solid Al(C14H28NSi3)(Et)2 (C14H28NSi3 has SMILES C[Si](C)(C)[C-]([Si](C)(C)C)[Si](C)(C)c1ccccn1), molecular crystal in the P-1 structure, primitive cell of 2 formula units
functional: r2SCAN+rVV10//rev-vdW-DF2
remark: the same calculation in rev-vdW-DF2 missed its lab check on differences between like compounds
magnitude of the static lattice energy (vibrations neglected): 139.1 kJ mol⁻¹
enthalpy of sublimation at 298 K, estimated as the static sublimation energy minus 2RT: 134.1 kJ mol⁻¹

solid Ti(C5Me5)(C6H13N2)(Me)2 (C6H13N2 has SMILES CCN=C(C)[N-]CC), molecular crystal, space group P212121, 4 formula units per primitive cell, hypothetical packing copied from the Hf analogue
functional: PBE0-D4//rev-vdW-DF2
remark: the same calculation in rev-vdW-DF2 missed its lab check on differences between like compounds
magnitude of the static lattice energy (vibrations neglected): 95.9 kJ mol⁻¹
enthalpy of sublimation at 298 K, estimated as the static sublimation energy minus 2RT: 91.0 kJ mol⁻¹
ΔE_disp (D4 part of the static sublimation energy): 107.8 kJ mol⁻¹

solid Ru(C5H4Me)(CO)2Cl, molecular crystal, space group P21/c, 4 formula units per primitive cell
functional: r2SCAN+rVV10//rev-vdW-DF2
remark: the same calculation in rev-vdW-DF2 missed its lab check on differences between like compounds
magnitude of the static lattice energy (vibrations neglected): 108.3 kJ mol⁻¹
ΔH_subl at T = 298 K: 103.0 kJ mol⁻¹

sublimation Al2(C4H10NO)2(Me)4(s) → Al2(C4H10NO)2(Me)4(g) (C4H10NO has SMILES CNCCC[O-]), molecular crystal in the P21/c structure, primitive cell of 2 formula units
functional: r2SCAN+rVV10//rev-vdW-DF2
remark: the same calculation in rev-vdW-DF2 missed its lab check on differences between like compounds
magnitude of the static lattice energy (vibrations neglected): 140.6 kJ mol⁻¹
ΔH_subl at T = 298 K: 134.9 kJ mol⁻¹

solid Ti(C8H13O3)2(OiPr)2 (C8H13O3 has SMILES CC([O-])=CC(=O)OC(C)(C)C), molecular crystal, SG C2/c, 2 f.u./primitive cell, hypothetical packing from the Zr analog, disordered structure modeled as ordered
functional: r2SCAN+rVV10//rev-vdW-DF2
remark: the same calculation in rev-vdW-DF2 missed its lab check on differences between like compounds
magnitude of the static lattice energy (vibrations neglected): 131.0 kJ mol⁻¹
enthalpy of sublimation at 298 K, estimated as the static sublimation energy minus 2RT: 126.1 kJ mol⁻¹

solid Al(thf)Cl3, molecular crystal, space group P21, hypothetical packing copied from the Ga analogue
functional: r2SCAN+rVV10//rev-vdW-DF2
remark: the same calculation in rev-vdW-DF2 missed its lab check on differences between like compounds
magnitude of the static lattice energy (vibrations neglected): 105.8 kJ mol⁻¹
ΔH_subl at T = 298 K: 101.2 kJ mol⁻¹

solid Cu(C9H27Si4)(C5H8N2) (C9H27Si4 has SMILES C[Si](C)(C)[Si-]([Si](C)(C)C)[Si](C)(C)C, C5H8N2 has SMILES Cn1[c-][n+](C)cc1), molecular crystal in the C2/c structure, primitive cell of 4 formula units
functional: PBE0-D4//rev-vdW-DF2
remark: the same calculation in rev-vdW-DF2 missed its lab check on differences between like compounds
magnitude of the static lattice energy (vibrations neglected): 129.3 kJ mol⁻¹
enthalpy of sublimation at 298 K, estimated as the static sublimation energy minus 2RT: 124.3 kJ mol⁻¹
ΔE_disp (D4 part of the static sublimation energy): 134.8 kJ mol⁻¹

solid Zr(C6H6NO)2(NMe2)2 (C6H6NO has SMILES Cc1cccc([O-])n1), P-1 molecular solid, 2 f.u. in each primitive cell, hypothetical packing borrowed from the analogous titanium compound
functional: PBE0-D4//rev-vdW-DF2
remark: the same calculation in rev-vdW-DF2 missed its lab check on differences between like compounds
magnitude of the static lattice energy (vibrations neglected): 116.6 kJ mol⁻¹
enthalpy of sublimation at 298 K, estimated as the static sublimation energy minus 2RT: 111.7 kJ mol⁻¹
ΔE_disp (D4 part of the static sublimation energy): 129.4 kJ mol⁻¹

the sublimation Al2(C7H10NO)2(Me)4(s) → Al2(C7H10NO)2(Me)4(g) (C7H10NO has SMILES [O-]N=C1CC2CCC1C2), molecular crystal, space group C2/c, 2 formula units per primitive cell
functional: r2SCAN-D4//rev-vdW-DF2
remark: the same calculation in rev-vdW-DF2 missed its lab check on differences between like compounds
magnitude of the static lattice energy (vibrations neglected): 137.8 kJ mol⁻¹
enthalpy of sublimation at 298 K, estimated as the static sublimation energy minus 2RT: 132.8 kJ mol⁻¹
ΔE_disp (D4 part of the static sublimation energy): 87.5 kJ mol⁻¹

the sublimation 1/2 Al2(C9H10NO)2(Me)4(s) → AlC11H16NO(g) (C9H10NO has SMILES [O-]C1CCCc2cccnc21), molecular crystal, space group C2, 1 formula unit per primitive cell, an ordered model of a disordered crystal
functional: r2SCAN-D4//rev-vdW-DF2
remark: the same calculation in rev-vdW-DF2 missed its lab check on differences between like compounds
magnitude of the static lattice energy (vibrations neglected): 156.0 kJ mol⁻¹
enthalpy of sublimation at 298 K, estimated as the static sublimation energy minus 2RT: 151.1 kJ mol⁻¹

solid W(C9H14Si)(CO)3 (C9H14Si has SMILES C[Si](C)(C)c1ccccc1), P-1 molecular solid, 2 f.u. in each primitive cell, hypothetical packing borrowed from the analogous molybdenum compound
functional: r2SCAN+rVV10//rev-vdW-DF2
remark: the same calculation in rev-vdW-DF2 missed its lab check on differences between like compounds
magnitude of the static lattice energy (vibrations neglected): 127.2 kJ mol⁻¹
enthalpy of sublimation at 298 K, estimated as the static sublimation energy minus 2RT: 122.3 kJ mol⁻¹